Computed values

HSE06-D3(BJ)//r²SCAN+rVV10 predicts that the etch step (*F)3(*O)2(*OH)ZrF → the surface without it + ZrF4(g) (ZrF4 leaving; once the site has reacted with 4 HF) on adsorbate-free m-ZrO2(-111) (A = 1.33 nm² per surface cell) (remark: not checked against measurements) has a ΔEr for forming the separated products of 3.78 eV.

r²SCAN-D4/SMD//B3LYP-D4 gives the GeH(GeH3)2-H + H2O2 reaction (Ge–H oxidation, aqueous, Ge cluster model) (no further explicit waters, etchant at 1 mol/L, one-step oxidation) (remark: this method missed its lab check; a closed shell was kept, though an open one is lower; B3LYP-D4 and ωB97M-V disagree, so the saddle may be misplaced; ωB97M-V's barriers for Ge and SiGe are far above those from measured etch rates) a Gibbs energy of activation at 25 °C taken as the largest increase from the reactants or any preceding minimum of 85.5 kJ mol⁻¹ and a log10 k (Eyring, per bond, k in s⁻¹, 25 °C, 1 M etchant) of -2.2.

PBEsol gives antipolar orthorhombic (Pbca) ZrO2 doped with 6.25 cat.% Sc, charge-compensated by oxygen vacancies on 1.56% of the O sites (epitaxially strained to the (001) plane of the polar phase at +2% biaxial strain, in its own lowest-energy orientation, single Zr30Sc2O63 SQS) (remark: not checked against measurements) a smallest pseudocubic lattice constant of 4.945 Å, an intermediate edge length of the pseudocubic cell of 5.151 Å and a largest pseudocubic lattice parameter of 5.351 Å.

ωB97M-V/SMD//B3LYP-D4 with no outer waters predicts that the [Sn(HO2)(OH)4(H2O)]⁻ anion in water (octahedral, singlet, ligand bound by 1 O, protonated at O; ligand, in any protonation state: peroxide) has a Sn–O(ligand) Wiberg bond index of 0.47, a lowest Wiberg index between tin and a hydroxo ligand of 0.51, a WBI_max(Sn–OH) of 0.58 and a WBI(Sn–OH₂) of 0.23.